Computed values

willemite-II Si3N4 (I-43d), neutral N vacancy, 28-atom cell | PBE+D3(BJ) | calculated largest gap near EF: 1.933 eV | calculated highest occupied to lowest unoccupied eigenvalue gap: 0.000 eV; vs experiment: undoped Si3N4 (amorphous): band gap 5.0 eV (stoichiometric)
gallium sesquioxide (Ga₂O₃), thin (0001)-oriented layer, ~9 Å thick | HSE06@PBE | E_vac − E_VBM: 8.24 eV
Ga₂AlP₂As (P3m1), Mg substituting for Al, 1 out of 4 | LAK (remark: doubtful: the moment doesn't fit the electron count, so bands are partly filled on this k-mesh) | cell spin magnetic moment: 0.778 μB | highest spin moment of any atom: 0.131 μB
ordered Sn₀.₅Ge₀.₅Se₀.₇₅Te₀.₂₅ (Pm) | LDA (remark: doubtful: the gap is so narrow that the bands may be inverted) | hole conductivity effective mass (directional harmonic mean): 0.183 m₀
HfSTe, vanadium substituting for Hf in a sheet, with 25% vanadium and +2% equibiaxial strain in the sheet plane | LDA (remark: doubtful: the moment doesn't fit the electron count, so bands are partly filled on this k-mesh) | cell spin magnetic moment: 1.25 μB | highest spin moment of any atom: 1.636 μB
TiTaWN3 (P3m1), neutral O interstitial, 24-atom cell, from the pure elements | PBEsol | formation energy: 3.36 eV
elemental iron (Fe) (Fm-3m), (111) face, 7.9-Å-thick slab | r2SCAN (remark: doubtful: it includes the strain energy of another functional's geometry) | γ_surf: 3.03 J m⁻²; vs experiment: Fe (Im-3m): mean surface energy 2.1 J/m² (generally measured just below the melting point)
ordered Ge₁.₅Si₁.₅N₄ (Pm), Sb substituting for Ge (site 2 of 3), 1 out of 6 | PBE (remark: doubtful) | ΔV_atom/V_atom: 3.873 %
D023 zirconium trialuminide(100) surface, 4.0-Å-thick slab | PBE | work function: 3.62 eV; vs experiment: ZrAl3 (phase not stated): work function 3.31 eV (1400 K, approximate)
W₂Mo(001) surface (I4/mmm), 18.9-Å-thick slab | PBEsol | mean nearest-neighbour (NN) spacing: 2.684 Å | film thickness t from the outermost nuclear positions: 16.95 Å | separation of the closest pair of atoms: 2.612 Å
ordered Sn₀.₂₅Si₀.₇₅O₂ (C2), neutral vacancy on the O sublattice (site 3 of 4), 24-atom simulation cell | PBE | average outward movement of the atoms coordinating the defect site: -0.334 Å | maximum host-atom displacement Δr_max: 0.599 Å
BiSbSe2Te (P2/m), sheet, 1 layer | PBE+D3(BJ) | electron effective mass m*: 0.10 m₀
Fe2CoNi (Cm) | PBE | lattice parameter along the a axis: 8.402 Å | cell parameter along the b axis: 2.506 Å | c lattice constant: 4.380 Å | mass density: 8.373 g/cm3 | mean nearest-neighbour (NN) spacing: 2.483 Å | cell angle beta (conventional cell): 99.42 deg
SrZnPF (P4/nmm), Ge substituting for P, 1 in 8 | AM05 (remark: doubtful) | cell spin magnetic moment: 0.333 μB | highest spin moment of any atom: 0.102 μB
TiIrSi₂ (P2₁/m) | PET-OMAD-S (machine-learned potential) | heat of formation: -0.71 eV/atom
elemental ruthenium (Ru), thin (0001)-oriented layer, ~9 Å thick, outermost Ru replaced by Mo | r2SCAN | calculated energy gap: 0.00 eV
YScNb2O8 (P2) | AM05 | calculated energy gap: 3.51 eV
3R-MoSSe (R3m), 2D slab, 2 layers thick | HSEsol | calculated Eg^dir: 1.723 eV
Zn₆P₃I₂Br (P31m) | PBEsol | bulk modulus K: 31 GPa
K2NiF4-type Sr₂VO₄(001) surface, 19.1-Å-thick slab | PBE | γ_surf: 0.60 J m⁻²
SnSSe, 2D slab | RPBE+D3 (remark: doubtful) | EA: 4.95 eV
ScBiAl₂O₆ (R3) | MACE-MPA-0 (machine-learned potential) | G_Hill: 86.04 GPa | Young's modulus (Voigt–Reuss–Hill average): 216.3 GPa | elastic stiffness coefficient c11: 320.6 GPa | elastic stiffness coefficient c12: 135.0 GPa | elastic stiffness coefficient c13: 66.19 GPa | elastic stiffness coefficient c33: 211.4 GPa
elemental silicon (Si), (110) face, 7.7 Å film with H-terminated surfaces | PBE (remark: doubtful: it includes the strain energy of another functional's geometry) | excess energy per unit surface area vs. the bulk and free H₂ molecules: 0.143 J m⁻²
AuCu3-type ScIn₃(111) surface (Pm-3m), 5.1-Å-thick slab | PET-OMat-S (machine-learned potential) | γ_surf: 0.59 J m⁻²